one adsorbed Mn atom on an Ir(110) substrate
functional: GGA-PBEsol
shortest distance to an Ir atom at the most stable adsorption site: 2.47 Å
z_ad − z_top(clean) at the lowest-energy site: 1.23 Å
Bader charge at the lowest-energy site: 0.71 e
absolute Hirshfeld spin moment of the adatom at its most stable site: 3.75 μ_B